Nb substituting for W next to P substituting for Se in free-standing single-layer 2H-WSe2
functional: rev-vdW-DF2
remark: depends on the cell's size; a lower bound, as the guest's own compounds aren't counted; not checked against measurements
formation energy when neutral (W-rich, with Nb from bcc Nb and P from black P): -0.09 eV
formation energy when neutral (Se-rich, with Nb from bcc Nb and P from black P): -0.83 eV

O on N's site beside O on N's site in free-standing monolayer h-BN
functional: rev-vdW-DF2
remark: depends on the cell's size; not checked against measurements
formation energy when neutral (from O2 gas and N2 gas): 0.65 eV

CO on S's site in free-standing monolayer 1T-HfS2
functional: rev-vdW-DF2
remark: the same atoms are lower as another defect; not checked against measurements
formation energy when neutral (from graphite, O2 gas and α-S): 1.25 eV

freestanding 2H-MoS2 (monolayer, 2% biaxial tensile strain) with one adsorbed Ti atom
functional: hybrid DFT (HSE06)
remark: not checked against measurements
formation energy when neutral (from hcp Ti): 1.60 eV

a vacancy of Sn beside an adatom of H in free-standing monolayer 1T-SnS2
functional: hybrid DFT (HSE06)
remark: a lower bound, as the guest's own compounds aren't counted; not checked against measurements
formation energy when neutral (Sn-rich, with H from H2 gas): 3.58 eV
formation energy when neutral (S-rich, with H from H2 gas): 2.23 eV

C substituting for an outer N atom in free-standing monolayer WSi2N4
functional: hybrid DFT (HSE06)
remark: depends on the cell's size; not checked against measurements
formation energy when neutral (from graphite and N2 gas): 3.45 eV